Calculated properties

solid Ni(C9H21Si2)2 (C9H21Si2 has SMILES C[Si](C)(C)C=C[CH-][Si](C)(C)C), molecular crystal, space group P-1 / PBE0-D4//rev-vdW-DF2 (remark: the same calculation in rev-vdW-DF2 missed its lab check on differences between like compounds; melting and decomposition are ignored; this method overstates metal-organics' vapor pressures, on average over tenfold) / decadic logarithm of the saturation pressure p_sat in Pa at 25 °C: -1.5 / decadic logarithm of the saturation pressure p_sat in Pa at 100 °C: 2.3 / decadic logarithm of the saturation pressure p_sat in Pa at 150 °C: 4.0 / decadic logarithm of the saturation pressure p_sat in Pa at 200 °C: 5.4 / sublimation point at 1 Torr: 370 K
attack of aqueous F⁻, accompanied by NH₄⁺, on SiGe (modeled by the SiH(OH)₂-GeH₃ cluster) with rupture of the Si–Ge bond, 3 further explicit waters, etchant at 1 mol/L, its parts already together, associative path / ωB97M-V/SMD//B3LYP-D4 (remark: this method missed its lab check) / relative Gibbs energy of the pre-reactive complex (25 °C, separated reactants as zero): 12.0 kJ mol⁻¹ / ΔG‡(TS1) vs. separated reactants (Si–F formation, 25 °C): 31.4 kJ mol⁻¹ / relative free energy ΔG of the adduct IM1 at 25 °C (separated reactants taken as zero): 24.3 kJ mol⁻¹ / Gibbs free energy of TS2 (Si–Ge bond cleavage) relative to the separated reactants at 25 °C: 28.8 kJ mol⁻¹ / Gibbs free energy of the second intermediate (bond cleaved, new group on the central atom) relative to the separated reactants at 25 °C: 5.1 kJ mol⁻¹ / Gibbs free energy of TS3 (H transfer) relative to the separated reactants at 25 °C: 15.9 kJ mol⁻¹
gas-phase oxidative addition Ir(MeCp) + HBr → IrH(MeCp)Br / ωB97X-D3(BJ) / distance in the product between the formerly bonded Br and H atoms: 2.81 Å / Mayer bond order (MBO) of the cleaved Br–H bond in the product: 0.00 / length of the newly formed Ir–Br bond in the product: 2.39 Å / Ir-Br Mayer BO (bond formed, product): 0.92 / length of the newly formed Ir–H bond in the product: 1.60 Å / Ir-H Mayer BO (bond formed, product): 0.93
the gas-phase protolysis WOF4 + PH3 → WO(PH2)F3 + HF / ωB97X-D3(BJ) / Δ_rS(298 K, 1 bar): 3.4 J/(mol K) / reaction zero-point energy change ΔE_ZPE: 1.8 kJ mol⁻¹